DFT results

[DFT (PBEsol)] Ta2Re2STe7 (P3m1): density of states within about 0.4 eV of the Fermi level = 0.750 states/eV per atom, spin polarisation near the Fermi level = 4.84 %, largest spin moment on one atom = 0.343 μB
[r2SCAN-L] intermetallic Co5Al6 (Immm), -0.8% axial strain in the [100] direction: density of states within about 0.4 eV of the Fermi level = 0.438 states/eV per atom
[r2SCAN meta-GGA] Pt2CoRu5Al8 (I4/mmm), -1% biaxial strain in the (100) plane: density of states within about 0.4 eV of the Fermi level = 0.446 states/eV per atom, energy relative to the unstrained cell = 3.796 meV/atom, mean in-plane stress, positive in tension = -4.604 GPa
[rSCAN] NbN (Cmcm), on the lattice of MoN: density of states within about 0.4 eV of the Fermi level = 0.306 states/eV per atom